DFT results

We ran r2SCAN+rVV10 on the antipolar Pbca phase of Hf0.25Zr0.75O2 with Ga substituted on 12.5% of the cation sites and 3.12% of the O sites vacant for charge compensation (relaxed lattice parameters and positions (zero stress), one Zr21Hf7Ga4O62 SQS, no configurational averaging) and found that its average AIM (Bader) charge of Ga is 1.99 e, its average AIM (Bader) charge of Zr is 2.68 e, its average AIM (Bader) charge of Hf is 2.72 e and its average AIM (Bader) charge of O is -1.34 e.